BaSrBi (P4/nmm) | HSE06 | calculated band-gap energy: 0.00 eV
SrLuF5 (C2/c) | HSE06 | calculated band-gap energy: 9.28 eV
ordered Mg$_{0.5}$Cd$_{0.5}$Te (P4/mmm) | HISS | calculated band-gap energy: 0.00 eV
Pt$_{3}$Cu$_{2}$(10$\bar{1}$0) slab (P$\bar{3}$m1), thickness t = 4.7 Å | r2SCAN | calculated band-gap energy: 0.00 eV